Simulation summary

Within DFT (r2SCAN), Al2AuY2 (P4/mbm, No. 127) is found to have an Y-4d N(EF) per eV per Y atom of 1.08, an Au-5d N(EF) per eV per Au atom of 0.076 and an Al-3p N(EF) per eV per Al atom of 0.32.

Within r²SCAN+rVV10, CsAuS (Cmcm) is found to have a me* along c of 0.28 m_0, an electron effective mass along b of 0.92 m_0 and an a-axis electron effective mass of 1.1 m_0.

Within hybrid DFT (HSE06), Bi-2234 (Cu4Bi2Ca3Sr2O12) is found to have a calculated electronic band gap of 0.00 eV.

Within DFT (r2SCAN), BaLa2PtO5 (P4/mbm) is found to have an in-plane (ab) hole effective mass of 4.2 m_0 and an effective hole mass along the crystallographic c axis of 1.4 m_0.